{"formula": "CdSn2Se3", "sg": "I4/mmm, no. 139", "xc": "LDA", "density of states N(E) averaged over approximately EF ± 0.2 eV [states/eV per atom]": 0.142}
{"formula": "Hf2W7", "sg": "P-3m1, no. 164", "xc": "LDA", "density of states N(E) averaged over approximately EF ± 0.2 eV [states/eV per atom]": 0.670}
{"formula": "Hf2Pd3Au4", "sg": "C2/m", "case": "+1.6% uniaxial strain along [010]", "xc": "HSE06", "density of states N(E) averaged over approximately EF ± 0.2 eV [states/eV per atom]": 0.255, "total energy per atom referenced to zero strain [meV/atom]": 1.505, "uniaxial stress σ (positive in tension) [GPa]": 1.629}
{"formula": "W2ReS4Se2", "sg": "Cm, no. 8", "case": "at a pressure of 4 GPa", "xc": "LDA", "density of states N(E) averaged over approximately EF ± 0.2 eV [states/eV per atom]": 0.447}
{"formula": "Ba2SrIrS6", "sg": "Fm-3m, no. 225", "xc": "GAM", "remark": "doubtful: a missing or small moment may come from starting with too little spin, or none", "density of states N(E) averaged over approximately EF ± 0.2 eV [states/eV per atom]": 1.490}
{"formula": "Na6ZnSn2", "sg": "C2/m, no. 12", "xc": "revTPSS", "density of states N(E) averaged over approximately EF ± 0.2 eV [states/eV per atom]": 0.101}
{"formula": "EuCo4As3", "sg": "P4/mmm, no. 123", "xc": "HSE06", "density of states N(E) averaged over approximately EF ± 0.2 eV [states/eV per atom]": 0.302, "spin polarisation of the electronic states near the Fermi level [%]": 11.16, "maximum atom-resolved spin moment [Bohr magnetons]": 6.929}
{"formula": "ZrTa2SiC4", "sg": "R3m, no. 160", "xc": "PBEsol", "density of states N(E) averaged over approximately EF ± 0.2 eV [states/eV per atom]": 0.204}
{"formula": "Ba2IrCuAl4", "sg": "Amm2, no. 38", "xc": "MS-PBEl", "density of states N(E) averaged over approximately EF ± 0.2 eV [states/eV per atom]": 0.525}
{"formula": "Pt8Ge", "sg": "I4/mmm, no. 139", "case": "in the Ru8Ge lattice", "xc": "AM05", "density of states N(E) averaged over approximately EF ± 0.2 eV [states/eV per atom]": 0.885}
{"formula": "RuNi4Al5", "sg": "P4/mmm, no. 123", "case": "uniaxially strained by -0.75% along [001]", "xc": "PBEsol", "density of states N(E) averaged over approximately EF ± 0.2 eV [states/eV per atom]": 0.473, "total energy per atom referenced to zero strain [meV/atom]": 0.377, "uniaxial stress σ (positive in tension) [GPa]": -1.171}
{"formula": "Cu2CdSnSe4", "sg": "Pmm2, no. 25", "case": "sheared by +4.5% between the [001] and [010] axes", "xc": "TM", "density of states N(E) averaged over approximately EF ± 0.2 eV [states/eV per atom]": 0.077}
{"formula": "BaNiGa2", "sg": "Cmcm, no. 63", "xc": "r2SCAN", "density of states N(E) averaged over approximately EF ± 0.2 eV [states/eV per atom]": 0.563}
{"formula": "Pt3TeSe3S2", "sg": "Cm", "case": "-3% biaxial strain in the (010) plane", "xc": "r2SCAN", "density of states N(E) averaged over approximately EF ± 0.2 eV [states/eV per atom]": 0.180}
{"formula": "Au4InSb3", "sg": "Cmmm, no. 65", "case": "biaxially strained by +0.75% in the (010) plane", "xc": "PBEsol", "density of states N(E) averaged over approximately EF ± 0.2 eV [states/eV per atom]": 0.449, "total energy per atom referenced to zero strain [meV/atom]": 1.601, "direction-averaged in-plane stress σip (positive for tension) [GPa]": 1.461}
{"formula": "Zr3S2Se2Te2", "sg": "P3m1", "xc": "rev-vdW-DF2", "density of states N(E) averaged over approximately EF ± 0.2 eV [states/eV per atom]": 0.256}